Simulation summary

| Crystal | System | Theory | Remark | Vertical CTL (-1 → -2) referenced to the VBM of a-Al2O3 [eV] | E(q = -2, geometry of q = -1) − E(q = -2, relaxed geometry) [eV] | ΔQ between the relaxed geometries of charge states -1 and -2 [amu^½ Å] |
|---|---|---|---|---|---|---|
| oxygen interstitial near the heterointerface of an amorphous Al2O3 film on amorphous SiO2 | 2.7 Å into the amorphous Al2O3 from interface 1, bonded to 1 Al + 1 Si at charge 0, bonded to 3 Al at charge -2 | HSE | one site in one model; a metastable level; includes a wider rearrangement of the stack; not converged with the cell's size; its depth differs with its charge; this method missed its lab check; includes rebonding | 4.47 | 3.98 | 25.0 |